First-principles data

Task: estimate the Stillinger-Weber (force field) result for Hg₂STe [P3m1, #156] (-2% uniaxial strain along [0001]) (remark: without LO-TO splitting).
Answer: highest zone-center phonon frequency 330 cm-1

Task: estimate the r2SCAN result for Ga₃AsP₂O₁₂ [C2, #5] (remark: without LO-TO splitting).
Answer: highest zone-center phonon frequency 1184 cm-1

Task: estimate the PET-OMAD-S (machine-learned potential) result for Nb₃AsP₂ [C2, #5] (remark: without LO-TO splitting).
Answer: highest zone-center phonon frequency 380 cm-1

Task: estimate the PET-OMat-S (machine-learned potential) result for Ge3Si5 [Cm] (-0.75% uniaxial strain along [100]) (remark: without LO-TO splitting).
Answer: highest zone-center phonon frequency 481 cm-1